Calculated properties

CuMgTeSe3O10 (P1) | r²SCAN+rVV10 | heat of formation: -1.16 eV/atom
MgTi2CON (P4/nmm) | DFT-r2SCAN | heat of formation: -1.95 eV/atom
rocksaline MoMgN2 | r²SCAN+rVV10 | heat of formation: -1.15 eV/atom
Li2HoYTe4 (P3m1) | r²SCAN+rVV10 | heat of formation: -1.50 eV/atom